Calculated properties

Within HSE12s, the (110) surface of Y5GaAl4 (space group P4/mmm) (10.1 Å film) is found to have a DOS near EF (about ±0.2 eV) of 0.473 states/eV per atom. C5Ta3TiV (space group #107) was studied in r²SCAN, where its DOS near EF (about ±0.2 eV) equals 0.388 states/eV per atom. N2V3 (space group #167) was studied in r²SCAN, where its DOS near EF (about ±0.2 eV) equals 0.683 states/eV per atom. Ni6Se2Sn (space group #107) was studied in GGA-PBEsol, where its DOS near EF (about ±0.2 eV) equals 0.632 states/eV per atom. AsBiHg (space group #160) was studied in GGA-PBEsol, where its DOS near EF (about ±0.2 eV) equals 0.331 states/eV per atom, its ⟨vF⟩ equals 7.782 10⁵ m/s, its shear modulus (VRH average) equals 12.66 GPa, its modulus of elasticity (Hill average) equals 32.75 GPa, its single-crystal elastic constant C11 equals 51.91 GPa and its single-crystal elastic constant C12 equals 26.29 GPa. Mo5NbW4 (space group #123) was studied in r2SCAN+SOC, where its DOS near EF (about ±0.2 eV) equals 0.523 states/eV per atom. Within LDA, Ca3Cu4Ga4(001) (space group #217) (11.1 Å film) is found to have a DOS near EF (about ±0.2 eV) of 0.663 states/eV per atom. Within TASK, Ba2In4IrPd (space group #38) is found to have a DOS near EF (about ±0.2 eV) of 0.406 states/eV per atom.